First-principles data

## PtTe2 (P-3m1)
revTPSS results
DOS near EF (about ±0.2 eV): 0.420 states/eV per atom

## Ba2CuO2Cl (R-3m), +2% biaxial strain in the (0001) plane
GGA-PBEsol results
calculated minimum direct band gap: 2.208 eV